PBEsol predicts that HfZr$_4$Ga in P4/mmm has a volume of 21 Å³ per atom. PBEsol+DMFT gives MgTiGa2 in P4/mmm (+1.6% uniaxial strain along [001]) a largest lasting moment of a d shell in the paramagnet of 0.246 μB, a largest instantaneous moment of a d shell of 1.693 μB and a mass enhancement of the quasiparticles of 1.278.